Calculated properties

compound  symmetry  case  functional  remark  top zone-centre optical mode [cm-1]
Ru$_3$Ta  P6$_3$/mmc  -  DFT (r2SCAN)  without LO-TO splitting  232
SnIn$_2$MgO$_6$  R3  -0.5% uniaxial strain along [1-100]  DFT (r2SCAN)  without LO-TO splitting  638
Sn$_2$YIn  P4/mmm  -  PET-MAD-S 1.6 (machine-learned potential)  without LO-TO splitting  153
InGa2Al2As5  I-4m2  +1.5% uniaxial strain along [110]  SevenNet-0 (machine-learned potential)  without LO-TO splitting  324
ordered In$_{0.5}$Ga$_{0.5}$P$_{0.75}$Sb$_{0.25}$  Cmm2  -  DFT (LDA)  without LO-TO splitting  332
Pt$_3$Ba  R$\bar{3}$m  -1.5% uniaxial strain along [11-20]  hybrid DFT (HSE06)  without LO-TO splitting  173
BeZnSe$_2$  I$\bar{4}$2d  +4.5% shear strain between [110] and [001]  r2SCAN+D3(BJ)  without LO-TO splitting  531
ordered Al$_{0.25}$Ga$_{0.75}$Se  C2  -  DFT (PBEsol)  without LO-TO splitting  375
SnIrRhHf  F$\bar{4}$3m  -  DFT (r2SCAN)  without LO-TO splitting  162
Si5GeSn4  R3m  at 2 GPa  DFT (PBEsol)  without LO-TO splitting  465
ordered Ga$_{0.625}$Al$_{0.375}$Te$_{0.125}$Se$_{0.875}$  P3m1  -2.25% biaxial strain in the (0001) plane, other dimensions held  PET-OMat-S+D3(BJ) (machine-learned potential)  without LO-TO splitting  462
AgYS$_2$  Pmm2  -  SevenNet-l3i5 (machine-learned potential)  without LO-TO splitting  261